First-principles data

| Crystal | Space group | System | Functional | Remark | E_vac − E_F [eV] |
|---|---|---|---|---|---|
| Cu | Fm-3m | crystal surface cut parallel to the (3 3 -1) plane, vicinal to (110), no surface reconstruction | PBEsol | not checked against measurements | 4.57 |